AuRhHf₂ (space group P4/mmm, no. 123) | DFT-r2SCAN | perceptual lightness L* 77 | color coordinate a* 4 | b* 28 | colour coordinate C* (CIELAB) 28
InZn₄Ca₂Ge₃ (space group P4̄m2, no. 115) | DFT-r2SCAN | perceptual lightness L* 76 | color coordinate a* 1 | b* -6 | colour coordinate C* (CIELAB) 6